DFT results

1. amorphous InGaZnO4 (cooled at 3 K/ps), In atom (with a share of the trapped electrons; neighbours O at 2.04, 2.18, 2.23, 2.34 and 2.59 Å; nearest metal Zn at 2.65 Å; 2.31 Å from the defect) at an O vacancy (charge 0; the missing O was bonded to 1 In, 1 Ga and 2 Zn; nearest metals Zn at 1.4 Å, Zn at 1.7 Å, In at 2.3 Å, Ga at 2.7 Å and Ga at 3.1 Å): r2SCAN meta-GGA (remark: a learned potential made the glass; includes a lasting rearrangement of the glass) gain of s electrons in the atom's sphere (relative to the same atom without the defect) 0.09
2. amorphous In-Zn oxide (In:Zn = 1:5), Zn atom (with a share of the trapped electrons; neighbours O at 1.98, 2.00 and 2.13 Å; nearest metal Zn at 2.56 Å; 1.74 Å from the defect) at an O vacancy (charge 0; the missing O was bonded to 4 Zn; nearest metals Zn at 1.7 Å, Zn at 1.9 Å, Zn at 2.1 Å, Zn at 2.8 Å and Zn at 2.9 Å): r2SCAN meta-GGA (remark: a learned potential made the glass; it may ionize in a larger cell) gain of s electrons in the atom's sphere (relative to the same atom without the defect) 0.06